{"formula": "ordered Mn₂FeGe₀.₅Si₀.₅", "sg": "P-4m2, no. 115", "case": "at a pressure of 4 GPa", "xc": "DFT-r2SCAN", "remark": "doubtful; without LO-TO splitting", "top zone-centre optical mode [1/cm]": 344}
{"formula": "CdPt₂Si₂", "sg": "C2/m, no. 12", "xc": "DFT-r2SCAN", "remark": "without LO-TO splitting", "top zone-centre optical mode [1/cm]": 396}
{"formula": "ordered Ge₀.₆₂₅Si₀.₃₇₅", "sg": "Pm, no. 6", "xc": "DFT-r2SCAN", "remark": "without LO-TO splitting", "top zone-centre optical mode [1/cm]": 411}
{"formula": "AlBGaInP₄", "sg": "Pm, no. 6", "case": "under uniaxial strain of -1.2% in the [001] direction", "xc": "DFT-PBEsol", "remark": "without LO-TO splitting", "top zone-centre optical mode [1/cm]": 636}
{"formula": "NbRu2Al", "sg": "Fm-3m", "case": "+1.5% uniaxial strain along [111]", "xc": "SevenNet-0 (machine-learned potential)", "remark": "without LO-TO splitting", "top zone-centre optical mode [1/cm]": 270}
{"formula": "MgPd₅", "sg": "Cmmm, no. 65", "case": "ε_biax = -1.2% in the (001) plane", "xc": "DFT-PBEsol", "remark": "without LO-TO splitting", "top zone-centre optical mode [1/cm]": 279}
{"formula": "B₂MoW₂", "sg": "P4/mbm, no. 127", "xc": "DFT-PBEsol", "remark": "without LO-TO splitting", "top zone-centre optical mode [1/cm]": 588}
{"formula": "MoPtRhTa", "sg": "Pmmm, no. 47", "xc": "PET-OMAD-S (machine-learned potential)", "remark": "without LO-TO splitting", "top zone-centre optical mode [1/cm]": 214}